DFT results

compound  symmetry  case  functional  remark  result
Cd$_2$MgPbTeSSe$_2$  P1  -  PBEsol  -  computed bandgap energy 1.35 eV
Al$_4$SiGe$_3$P$_4$  Cm  (001)-plane biaxial strain: -2%  PBEsol  doubtful  average ε$_∞$ 11.05; long-wavelength index of refraction (isotropic average) 3.324